{"formula": "ordered Hf0.5Zr0.5O2", "sg": "Pc", "case": "scandium–strontium defect pair (Sc_Hf–Sr_Hf), an ordered alloy", "xc": "DFT-r2SCAN", "remark": "the host may rearrange around Sc_Hf–Sr_Hf(+1)", "transition level ε(1+/0) measured from the VBM [eV]": 0.01}
{"formula": "Ba3Sn2O7", "sg": "I4/mmm", "case": "Sn on Ba's site, site 4e at 0 0 0.19", "xc": "DD-RSH-CAM", "remark": "further charges may be stable", "transition level ε(2+/0) measured from the VBM [eV]": 2.87, "transition level ε(2+/0) measured down from the CBM [eV]": 1.97}
{"formula": "magnesium ditantalate", "sg": "Pbcn", "case": "tantalum-on-magnesium antisite", "xc": "DD-RSH-CAM", "transition level ε(3+/2+) measured from the VBM [eV]": 4.97, "transition level ε(3+/2+) measured down from the CBM [eV]": 2.17, "transition level ε(2+/1+) measured from the VBM [eV]": 5.81, "transition level ε(2+/1+) measured down from the CBM [eV]": 1.33, "transition level ε(1+/2-) measured from the VBM [eV]": 5.92, "transition level ε(1+/2-) measured down from the CBM [eV]": 1.22}
{"formula": "Tb2SiCl2", "sg": "P-3m1", "case": "iron-for-terbium substitution", "xc": "DFT-HSE06", "remark": "4f levels left out", "transition level ε(0/1-) measured from the VBM [eV]": 0.12, "transition level ε(0/1-) measured down from the CBM [eV]": 0.07}
{"formula": "InSb2S4Cl", "sg": "C2/m", "case": "chlorine-on-sulfur antisite, site 4i at 0.29 0 0.65", "xc": "r2SCAN+rVV10 with HSE06 band edges", "remark": "further charges may be stable", "transition level ε(1+/1-) measured from the VBM [eV]": 2.15, "transition level ε(1+/1-) measured down from the CBM [eV]": 0.05}
{"formula": "lead zirconate titanate 50/50", "sg": "R3m", "case": "ruthenium-for-titanium substitution", "xc": "r2SCAN with HSE06 band edges", "transition level ε(1+/0) measured from the VBM [eV]": 1.85, "transition level ε(1+/0) measured down from the CBM [eV]": 2.03, "transition level ε(0/1-) measured from the VBM [eV]": 2.29, "transition level ε(0/1-) measured down from the CBM [eV]": 1.60, "transition level ε(1-/2-) measured from the VBM [eV]": 2.77, "transition level ε(1-/2-) measured down from the CBM [eV]": 1.12}
{"formula": "Ga2TeS2", "sg": "Cc", "case": "fluorine-for-sulfur substitution, site 4a at 0.19 0.09 0.61", "xc": "DFT-HSE06", "transition level ε(1+/1-) measured from the VBM [eV]": 1.63, "transition level ε(1+/1-) measured down from the CBM [eV]": 0.90}
{"formula": "La2SiO5", "sg": "C2/c", "case": "O vacancy, site 8f at 0.02 0.09 0.89", "xc": "r2SCAN with HSE06 band edges", "remark": "further charges may be stable", "transition level ε(2+/1+) measured from the VBM [eV]": 3.84, "transition level ε(2+/1+) measured down from the CBM [eV]": 2.44, "transition level ε(1+/0) measured from the VBM [eV]": 4.88, "transition level ε(1+/0) measured down from the CBM [eV]": 1.40, "transition level ε(0/1-) measured from the VBM [eV]": 5.83, "transition level ε(0/1-) measured down from the CBM [eV]": 0.45}
{"formula": "AgBi3O2(PO4)2", "sg": "P1", "case": "O vacancy, site 1a at 0.82 0.35 0.01", "xc": "DD-RSH-CAM", "remark": "further charges may be stable", "transition level ε(2+/0) measured from the VBM [eV]": 3.08, "transition level ε(2+/0) measured down from the CBM [eV]": 1.98}
{"formula": "lithium caesium sulphate", "sg": "Pnma", "case": "hydrogen interstitial", "xc": "r2SCAN with HSE06 band edges", "remark": "The perfect crystal gains by a distortion that a defect or a carrier set off in another calculation, so it is probably unstable at 0 K, and these numbers are for the undistorted form", "transition level ε(1+/1-) measured from the VBM [eV]": 4.52, "transition level ε(1+/1-) measured down from the CBM [eV]": 2.60}
{"formula": "yttrium pentaphosphide", "sg": "P2_1/m", "case": "vacancy on the phosphorus sublattice, site 4f at 0.29 0.53 0.4", "xc": "DD-RSH-CAM", "transition level ε(1+/0) measured from the VBM [eV]": 0.60, "transition level ε(1+/0) measured down from the CBM [eV]": 0.04}
{"formula": "BaGeTeO6", "sg": "P-6c2", "case": "Ni on Te's site", "xc": "DFT-HSE06", "remark": "further charges may be stable", "transition level ε(2-/3-) measured from the VBM [eV]": 4.49, "transition level ε(2-/3-) measured down from the CBM [eV]": 0.46}
{"formula": "Li4P2S6", "sg": "P-3m1", "case": "Cl on S's site, site 6i at 0.23 0.77 0.24", "xc": "DD-RSH-CAM", "transition level ε(1+/0) measured from the VBM [eV]": 2.31, "transition level ε(1+/0) measured down from the CBM [eV]": 2.11, "transition level ε(0/1-) measured from the VBM [eV]": 2.33, "transition level ε(0/1-) measured down from the CBM [eV]": 2.09}
{"formula": "Zr3GeO8", "sg": "I-42m", "case": "interstitial H", "xc": "r2SCAN with HSE06 band edges", "transition level ε(1+/1-) measured from the VBM [eV]": 4.19, "transition level ε(1+/1-) measured down from the CBM [eV]": 1.53}
{"formula": "ferroelectric orthorhombic hafnium(IV) oxide", "case": "manganese interstitial", "xc": "r2SCAN with HSE06 band edges", "remark": "further charges may be stable", "transition level ε(4+/3+) measured from the VBM [eV]": 1.93, "transition level ε(4+/3+) measured down from the CBM [eV]": 4.16, "transition level ε(3+/2+) measured from the VBM [eV]": 2.55, "transition level ε(3+/2+) measured down from the CBM [eV]": 3.53, "transition level ε(2+/1+) measured from the VBM [eV]": 3.53, "transition level ε(2+/1+) measured down from the CBM [eV]": 2.56}
{"formula": "Ag2VO2(AsO4)", "sg": "P-1", "case": "molybdenum-for-arsenic substitution", "xc": "r2SCAN with HSE06 band edges", "transition level ε(1+/0) measured from the VBM [eV]": 2.32, "transition level ε(1+/0) measured down from the CBM [eV]": 0.59}
{"formula": "Tm3B5O12", "sg": "Pmna", "case": "hydrogen interstitial", "xc": "DD-RSH-CAM", "remark": "4f levels left out", "transition level ε(1+/1-) measured from the VBM [eV]": 6.29, "transition level ε(1+/1-) measured down from the CBM [eV]": 2.65}
{"formula": "Sc3GaO6", "sg": "R-3", "case": "magnesium-for-gallium substitution, site 3b at 0 0 0.5", "xc": "DFT-HSE06", "remark": "further charges may be stable", "transition level ε(1+/0) measured from the VBM [eV]": 0.52, "transition level ε(1+/0) measured down from the CBM [eV]": 5.74, "transition level ε(0/1-) measured from the VBM [eV]": 0.58, "transition level ε(0/1-) measured down from the CBM [eV]": 5.68}
{"formula": "Na2SiO2(OH)2·4H2O", "sg": "P-1", "case": "aluminum-for-silicon substitution", "xc": "DFT-HSE06", "remark": "further charges may be stable", "transition level ε(1+/0) measured from the VBM [eV]": 1.23, "transition level ε(1+/0) measured down from the CBM [eV]": 5.18, "transition level ε(0/1-) measured from the VBM [eV]": 1.39, "transition level ε(0/1-) measured down from the CBM [eV]": 5.02}
{"formula": "V2O3(SeO3)2", "sg": "P21/c", "case": "W on V's site, site 4e at 0.04 0.17 0.43", "xc": "r2SCAN+rVV10 with HSE06 band edges", "transition level ε(1+/0) measured from the VBM [eV]": 2.42, "transition level ε(1+/0) measured down from the CBM [eV]": 0.89}
{"formula": "neodymium sulfate hydroxide", "sg": "P2_1/c", "case": "chlorine-for-oxygen substitution, site 4e at 0.24 0.59 0.04", "xc": "DD-RSH-CAM", "remark": "further charges may be stable; 4f levels left out", "transition level ε(1+/1-) measured from the VBM [eV]": 6.02, "transition level ε(1+/1-) measured down from the CBM [eV]": 3.59}
{"formula": "yavapaiite-type BaGe(PO4)2", "sg": "C2/m", "case": "nitrogen-for-oxygen substitution, site 8j at 0.02 0.25 0.32", "xc": "DFT-HSE06", "remark": "further charges may be stable", "transition level ε(0/1-) measured from the VBM [eV]": 2.63, "transition level ε(0/1-) measured down from the CBM [eV]": 3.91}
{"formula": "B1 magnesium monoxide", "case": "lithium–hydrogen defect pair (Li_Mg–H_i)", "xc": "DFT-r2SCAN", "transition level ε(0/2-) measured from the VBM [eV]": 4.81}
{"formula": "InGaZnO4", "sg": "P2/m", "case": "Mg on Zn's site next to a vacancy of O, an ordered alloy", "xc": "DFT-r2SCAN", "transition level ε(2+/0) measured from the VBM [eV]": 1.54}